{"compound": "uncovered InAs(110) surface", "system": "reaction H2O → OH* + H* (dissociative adsorption), 1.57 nm² supercell", "method": "transition-state theory on rev-vdW-DF2//r²SCAN+rVV10", "remark": "r2SCAN+rVV10 missed its lab check on barriers", "log10 of the rate constant in s⁻¹ from the adsorbed state at 300 °C": 1.3, "log10 of the rate constant in s⁻¹ from the adsorbed state at 400 °C": 3.0}
{"compound": "otherwise clean InSb(110)", "system": "reaction C2H5* + H* → C2H6(g) (recombinative desorption) at two bonded surface atoms (In-C2H5 and Sb-H), 1.80 nm² cell", "method": "transition-state theory on RPBE//r²SCAN+rVV10", "remark": "r2SCAN+rVV10 missed its lab check on barriers", "log10 of the rate coefficient for crossing the barrier, in s⁻¹, at 300 °C": 2.5, "log10 of the rate coefficient for crossing the barrier, in s⁻¹, at 400 °C": 4.0, "log10 of the rate coefficient for crossing the barrier, in s⁻¹, at 500 °C": 5.2}
{"compound": "(0001) surface of β-Si3N4 terminated by OH (6.0 nm⁻²) and NH (6.0 nm⁻²)", "system": "etch step (*N)2(*NH)Si(OH) + H2O(g) + H2O(g) → (*N)(*NH)Si(OH)2 + *NH + H2O(g) (H2O breaking the Si-N back bond (to *N), with a second H2O as the proton's relay), cell area 1.50 nm²", "method": "transition-state theory on HSE06-D3(BJ)//r²SCAN+rVV10", "remark": "r2SCAN+rVV10 missed its lab check on barriers; the surface is metastable, as it has a lower form", "log10 of the rate constant in s⁻¹ for reaction from the adsorbed state at 25 °C": -24.4, "log10 of the rate constant in s⁻¹ for reaction from the adsorbed state at 250 °C": -9.1, "log10 of the rate constant in s⁻¹ for reaction from the adsorbed state at 600 °C": -1.0}
{"compound": "bare Co(0001)", "system": "reaction H2O → OH* + H* (dissociative adsorption), 0.84 nm² cell", "method": "transition-state theory on rev-vdW-DF2//r²SCAN+rVV10", "remark": "r2SCAN+rVV10 missed its lab check on barriers", "log10 of the rate constant in s⁻¹ from the adsorbed state at 300 °C": 5.9, "log10 of the rate constant in s⁻¹ from the adsorbed state at 400 °C": 6.9}
{"compound": "hydroxylated anatase TiO2(001), with 4.7 terminal OH per nm²", "system": "reaction OH* + phenol → OPh* + H2O (surface group's replacement), 1.28 nm² cell", "method": "transition-state theory on r²SCAN+rVV10", "remark": "not checked against measurements; the products lie above the transition state", "log10 of the rate constant in s⁻¹ from the adsorbed state at 400 °C": 9.4}
{"compound": "clean InP(110)", "system": "reaction Ga(CH3)3(g) → Ga(CH3)2* + CH3* (dissociative adsorption; Ga(CH3)2 goes to the P atom and CH3 to the In atom) at two top atoms that face each other across a trough (bare In and bare P), 1.47 nm² cell", "method": "transition-state theory on HSE06-D3(BJ)//r²SCAN+rVV10", "remark": "r2SCAN+rVV10 missed its lab check on barriers", "log10 of the rate constant (s⁻¹) for reaction from the adsorbed state at 400 °C": 12.0, "log10 of the rate constant (s⁻¹) for reaction from the adsorbed state at 550 °C": 12.0, "log10 of the rate constant (s⁻¹) for reaction from the adsorbed state at 700 °C": 12.1}
{"compound": "tetragonal α-cristobalite SiO2(101) slab covered by 2.4 OSi(CH3)3 and 2.4 OH per nm²", "system": "etch step (*O)Si(CH3)3 + HF(g) + H2O(g) → *OH + H2O(g) + SiF(CH3)3(g) (HF breaking the last Si-O back bond, with H2O as the proton's relay), 1.63 nm² supercell", "method": "transition-state theory on RPBE//r²SCAN+rVV10", "remark": "r2SCAN+rVV10 missed its lab check on barriers", "log10 of the rate constant (s⁻¹) from the adsorbed state at 25 °C": -17.6, "log10 of the rate constant (s⁻¹) from the adsorbed state at 250 °C": -5.0, "log10 of the rate constant (s⁻¹) from the adsorbed state at 600 °C": 1.6}
{"compound": "2×1-reconstructed clean Ge(001)", "system": "reaction AsH3(g) → AsH2* + H* (dissociative adsorption; AsH2 goes to the Ge atom and H to the P atom) at the two atoms of one dimer (bare Ge and bare P), 2.56 nm² supercell", "method": "transition-state theory on rev-vdW-DF2//r²SCAN+rVV10", "remark": "r2SCAN+rVV10 missed its lab check on barriers; the adsorbed state is at another site", "log10 of the rate constant in s⁻¹ from the adsorbed state at 300 °C": 6.4, "log10 of the rate constant in s⁻¹ from the adsorbed state at 400 °C": 7.3, "log10 of the rate constant in s⁻¹ from the adsorbed state at 500 °C": 8.0}
{"compound": "RuAl(110) with 4.0 F per nm² on its terrace", "system": "etch step *RuF + *F → RuF2(g) (the Ru is an adatom, and takes F from the terrace), 1.00 nm² supercell", "method": "transition-state theory on rev-vdW-DF2//r²SCAN+rVV10", "remark": "not checked against measurements; its electronic state is in doubt; r2SCAN+rVV10's magnetism here may be an artefact; the products lie above the transition state", "log10 of the rate coefficient for barrier crossing in s⁻¹ at 25 °C": -6.4, "log10 of the rate coefficient for barrier crossing in s⁻¹ at 250 °C": 2.0, "log10 of the rate coefficient for barrier crossing in s⁻¹ at 600 °C": 6.5}
{"compound": "H-covered InN(000-1)", "system": "reaction SiH2(g) + H* → SiH3* (insertion in a surface bond) at a surface N atom, H on three top atoms in four, 1.30 nm² cell", "method": "transition-state theory on RPBE//r²SCAN+rVV10", "remark": "not checked against measurements; a higher saddle may lie on the way; a lower path may exist", "log10 of the rate constant in s⁻¹ from the adsorbed state at 400 °C": -12.0, "log10 of the rate constant in s⁻¹ from the adsorbed state at 550 °C": -7.3, "log10 of the rate constant in s⁻¹ from the adsorbed state at 700 °C": -4.0}
{"compound": "otherwise clean GaAs(110), strained by +1.5% in its plane", "system": "reaction CH3* + H* → CH4(g) (recombinative desorption) at two bonded surface atoms (Ga-CH3 and As-H), 1.39 nm² cell", "method": "transition-state theory on r²SCAN+rVV10", "remark": "this method missed its lab check on barriers; a higher saddle may lie on the way", "log10 of the rate coefficient for crossing the barrier, in s⁻¹, at 400 °C": 1.8, "log10 of the rate coefficient for crossing the barrier, in s⁻¹, at 550 °C": 3.8, "log10 of the rate coefficient for crossing the barrier, in s⁻¹, at 700 °C": 5.3}
{"compound": "bixbyite-structure In2O3(111) fluorinated to 3.4 F per nm²", "system": "ligand transfer F* + SiCl2(CH3)2 → Cl* + SiFCl(CH3)2, which hands Cl to a top In atom (originally bonded to 3 O and 3 F), 1.78 nm² supercell", "method": "transition-state theory on r²SCAN+rVV10", "remark": "this method missed its lab check on barriers; the reagent may bind far more strongly at the surface's O", "log10 of the rate constant (s⁻¹) from the adsorbed state at 150 °C": 2.0, "log10 of the rate constant (s⁻¹) from the adsorbed state at 250 °C": 3.8, "log10 of the rate constant (s⁻¹) from the adsorbed state at 350 °C": 5.0}
{"compound": "clean GaN(10-10) but for one Si atom in the closest like top site not directly bonded to the site", "system": "reaction CH3* + H* → CH4(g) (recombinative desorption) at two bonded surface atoms (Ga-CH3 and N-H), 1.32 nm² supercell", "method": "transition-state theory on RPBE//r²SCAN+rVV10", "remark": "r2SCAN+rVV10 missed its lab check on barriers", "log10 of the rate coefficient for crossing the barrier, in s⁻¹, at 700 °C": 1.6, "log10 of the rate coefficient for crossing the barrier, in s⁻¹, at 900 °C": 3.6, "log10 of the rate coefficient for crossing the barrier, in s⁻¹, at 1100 °C": 5.0}
{"compound": "F-Si(100) surface (2×1, 1 F on each dimer atom)", "system": "etch step (*Si)2(*SiF)SiF → the surface without it + SiF2(g) (SiF2 leaving, with its neighbour's F; doped with P; P in place of a subsurface Si, two bonds from the site), cell area 1.18 nm²", "method": "transition-state theory on HSE06-D3(BJ)//r²SCAN+rVV10", "remark": "r2SCAN+rVV10 missed its lab check on barriers; a state is metallic, and so sensitive to the k-mesh; for the first to leave a perfect terrace; for very heavy doping, and the dopant's effect is uncertain by about 0.1 eV; its electronic state is in doubt; the products lie above the transition state; the saddle may be that of another motion", "log10 rate constant for passage through the transition state (s⁻¹, T = 25 °C)": -51.7, "log10 rate constant for passage through the transition state (s⁻¹, T = 250 °C)": -22.6, "log10 rate constant for passage through the transition state (s⁻¹, T = 600 °C)": -7.1}
{"compound": "Ta(110) with 7.3 F per nm² on its terrace", "system": "etch step *TaO + *F → TaOF(g) (the Ta is an adatom, and takes F from the terrace), 1.23 nm² cell", "method": "transition-state theory on rev-vdW-DF2//r²SCAN+rVV10", "remark": "not checked against measurements; the products lie above the transition state", "log10 of the rate coefficient for barrier crossing in s⁻¹ at 25 °C": 6.3, "log10 of the rate coefficient for barrier crossing in s⁻¹ at 250 °C": 9.4, "log10 of the rate coefficient for barrier crossing in s⁻¹ at 600 °C": 11.0}
{"compound": "NH2- and H-covered (10-10) face of GaN (one NH2 on each topmost gallium, one H on each topmost nitrogen)", "system": "etch step *Ga + *NH + HF(g) + H2O(g) → *Ga-F + *NH-H + H2O(g) (HF splitting its H-F bond over Ga and NH, with H2O as the proton's relay), cell area 0.99 nm²", "method": "transition-state theory on r²SCAN+rVV10", "remark": "not checked against measurements; a lower path may exist; the products lie above the transition state", "log10 of the rate constant in s⁻¹ for reaction from the adsorbed state at 25 °C": -29.2, "log10 of the rate constant in s⁻¹ for reaction from the adsorbed state at 250 °C": -10.9, "log10 of the rate constant in s⁻¹ for reaction from the adsorbed state at 600 °C": -1.1}